DFT results

## Al3In2As4Sb (#119), substitutional S impurity at the As site (site 2 of 2), substitution level 1/12
PET-OMAD-S (machine-learned potential) results
ΔE_sub: -0.54 eV

## (11-20)-oriented ZnCd4SeTe4 surface (#160), 4.5 Å thin film
r2SCAN meta-GGA results
mean distance to the closest neighbouring atom: 2.657 Å
film thickness measured between the outermost atomic centers: 2.966 Å
shortest interatomic distance: 2.570 Å

## As2Se3 (#12), 2D slab, 2-layer
r2SCAN+D3(BJ) results
mean distance to the closest neighbouring atom: 2.478 Å
z_max − z_min of the atomic positions: 12.73 Å
average spacing between neighboring layers: 6.816 Å

## NbTeBr3 (#13), substitutional As impurity at the Te site, substitution level 1/8
rVV10 results
remark: doubtful
theoretical width of the largest electronic gap close to EF: 0.258 eV